Simulation summary

| compound | space group | functional | splitting of the top two valence bands [eV] |
|---|---|---|---|
| monoclinic As2Br9Tl3 | Cm, monoclinic | r²SCAN+rVV10 | 0.58 |
| monoclinic GePd2SnTi2 | Pm, monoclinic | r2SCAN | 0.00 |
| monoclinic C7H14ClNO2 | P2_1/m, monoclinic | r²SCAN+rVV10 | 0.00 |
| cubic Cl6Cs2HgSi | Fm-3m, cubic | r²SCAN+rVV10 | 1.66 |